DFT results

| Formula | Method | Remark | Log10 of the forward rate constant in s⁻¹ (200 °C) | Log10 of the forward rate constant in s⁻¹ (300 °C) | Log10 of the forward rate constant in s⁻¹ (400 °C) | Log10 of the backward rate constant in s⁻¹ (300 °C, per site at unit coverages) |
|---|---|---|---|---|---|---|
| reaction Mo(CH3C(CH2)(CH3)N)* → Mo* + CH3C(CH2)(CH3)N* on Mo/N-terminated β-Mo2N(001) | harmonic transition-state theory on RPBE//rev-vdW-DF2 | the barrier may be too low, as DFT didn't follow the whole path | 3.9 | 5.5 | 6.7 | 8.9 |